Calculated properties

- AsLuPt (space group P63/mmc, No. 194): r²SCAN PDOS(E_F) of lutetium 5d orbitals per eV per atom of Lu 0.27, PDOS(E_F) of lutetium 4f orbitals per eV per atom of Lu 0.001, PDOS(E_F) of platinum 5d orbitals per eV per atom of Pt 0.099, PDOS(E_F) of arsenic 4s orbitals per eV per atom of As 0.011, PDOS(E_F) of arsenic 4p orbitals per eV per atom of As 0.11
- Ga4PdRhSc2 (space group Amm2, No. 38): r²SCAN PDOS(E_F) of scandium 3d orbitals per eV per atom of Sc 0.86, PDOS(E_F) of rhodium 4d orbitals per eV per atom of Rh 0.47, PDOS(E_F) of palladium 4d orbitals per eV per atom of Pd 0.18, PDOS(E_F) of gallium 4s orbitals per eV per atom of Ga 0.035, PDOS(E_F) of gallium 4p orbitals per eV per atom of Ga 0.33
- Cr2Ge5Zr4 (space group Ibam, No. 72): r²SCAN PDOS(E_F) of zirconium 4d orbitals per eV per atom of Zr 0.69, PDOS(E_F) of chromium 3d orbitals per eV per atom of Cr 0.67, PDOS(E_F) of germanium 4s orbitals per eV per atom of Ge 0.019, PDOS(E_F) of germanium 4p orbitals per eV per atom of Ge 0.18
- LaPd4Si2 (space group P42/mnm, No. 136): r²SCAN PDOS(E_F) of lanthanum 5d orbitals per eV per atom of La 0.69, PDOS(E_F) of lanthanum 4f orbitals per eV per atom of La 0.070, PDOS(E_F) of palladium 4d orbitals per eV per atom of Pd 0.34, PDOS(E_F) of silicon 3p orbitals per eV per atom of Si 0.52
- Ba2IN2 (space group C2/c, No. 15): r2SCAN+rVV10 PDOS(E_F) of barium 5d orbitals per eV per atom of Ba 0.27, PDOS(E_F) of nitrogen 2p orbitals per eV per atom of N 0.52, PDOS(E_F) of iodine 5p orbitals per eV per atom of I 0.015
- Bi2IrTi6 (space group P-62m, No. 189): r²SCAN PDOS(E_F) of titanium 3d orbitals per eV per atom of Ti 0.53, PDOS(E_F) of iridium 5d orbitals per eV per atom of Ir 0.16, PDOS(E_F) of bismuth 6s orbitals per eV per atom of Bi 0.003, PDOS(E_F) of bismuth 6p orbitals per eV per atom of Bi 0.038
- NbNi8Sc3 (space group R3m, No. 160): r²SCAN PDOS(E_F) of scandium 3d orbitals per eV per atom of Sc 0.51, PDOS(E_F) of niobium 4d orbitals per eV per atom of Nb 1.26, PDOS(E_F) of nickel 3d orbitals per eV per atom of Ni 0.66
- NbRuTa2 (space group Fm-3m, No. 225): r²SCAN PDOS(E_F) of tantalum 5d orbitals per eV per atom of Ta 0.31, PDOS(E_F) of niobium 4d orbitals per eV per atom of Nb 0.86, PDOS(E_F) of ruthenium 4d orbitals per eV per atom of Ru 0.55
- Ba4SrInGa5 (space group P-6m2): r²SCAN PDOS(E_F) of barium 5d orbitals per eV per atom of Ba 0.40, PDOS(E_F) of strontium 4d orbitals per eV per atom of Sr 0.45, PDOS(E_F) of indium 5s orbitals per eV per atom of In 0.014, PDOS(E_F) of indium 5p orbitals per eV per atom of In 0.75, PDOS(E_F) of gallium 4s orbitals per eV per atom of Ga 0.016, PDOS(E_F) of gallium 4p orbitals per eV per atom of Ga 0.36
- MoP2V (space group Pmc21, No. 26): r²SCAN PDOS(E_F) of vanadium 3d orbitals per eV per atom of V 0.79, PDOS(E_F) of molybdenum 4d orbitals per eV per atom of Mo 0.76, PDOS(E_F) of phosphorus 3p orbitals per eV per atom of P 0.086
- Co8Fe2Rh (space group C2/m, No. 12): r²SCAN PDOS(E_F) of iron 3d orbitals per eV per atom of Fe 0.56, PDOS(E_F) of cobalt 3d orbitals per eV per atom of Co 0.64, PDOS(E_F) of rhodium 4d orbitals per eV per atom of Rh 0.62
- Ca3Ga4Rh2 (space group C2/m, No. 12): r²SCAN PDOS(E_F) of calcium 3d orbitals per eV per atom of Ca 0.31, PDOS(E_F) of rhodium 4d orbitals per eV per atom of Rh 0.35, PDOS(E_F) of gallium 4s orbitals per eV per atom of Ga 0.031, PDOS(E_F) of gallium 4p orbitals per eV per atom of Ga 0.36